Task: estimate the hybrid DFT (HSE06) result for a complex of an yttrium substitutional on hafnium and an yttrium substitutional on zirconium (Y_Hf–Y_Zr) in HfZrO4 (space group No. 7) (ordered alloy structure) (remark: the host may rearrange around Y_Hf–Y_Zr(+2)).
Answer: total magnetization for charge state q = +2 2 μB

Q: What does CCSD(T) embedded in RPA+ give for nitrogen diffusing interstitially in ordered crystalline InGaZnO4 (q = -1) (remark: this method missed its lab check)?
A: The migration barrier along [0 1 0] is 1.14 eV.

Q: What does r2SCAN with HSE06 band edges give for interstitial H in Zn2Sn2AsP3 (space group C2) (in the growth that favours it most)?
A: The charge-state +1 formation energy (EF at the VB maximum) is 0.84 eV and the charge-state -1 formation energy (EF at the VB maximum) is 2.98 eV.

Q: What does r2SCAN with HSE06 band edges give for an aluminum interstitial (Al_i) in MgAl2O4 (space group No. 63) (at the allowed chemical potentials that minimize its formation energy) (remark: further charges may be stable)?
A: The formation energy with the Fermi level at midgap is 4.26 eV.

Task: estimate the r2SCAN with HSE06 band edges result for Cl on O's site in GeSiO4 (space group P3121) (site 6c at 0.13 0.72 0.79).
Answer: E_ZPL (hole capture, initial charge 0) 4.64 eV, relaxation energy for hole capture in charge state 0 1.96 eV, ⟨ħω⟩ (h⁺ capture, initial q = 0) 61 meV, classical activation energy for non-radiative capture of a hole by the defect with charge 0 0.91 eV, vertical emission energy for radiative hole capture by the 0 state 2.68 eV and PL FWHM (300 K, hole capture, initial charge 0) 0.90 eV

Task: estimate the r2SCAN+rVV10 result for Hg(NO3)I (space group No. 62).
Answer: depth of the monolayer conduction band minimum below the vacuum level 3.99 eV, layer height h from lowest to highest nucleus 4.02 Å, layer strain upon isolation from the bulk -1.2 %, bulk interlayer spacing 6.27 Å and shortest interlayer contact 3.40 Å

Task: estimate the DFT (r2SCAN) result for the (001) surface of Ni7Si8 (space group P2/m) (ending in Si over Ni, Ni, Si, Si and Ni).
Answer: electron work function 4.63 eV

Q: What does DFT (r2SCAN) give for a neutral vacant silver site (Va_Ag) in Ag2MgSnS4 (space group No. 82) (Wyckoff position 2a at (0, 0, 0), Ag-rich limit)?
A: The formation energy is 1.25 eV.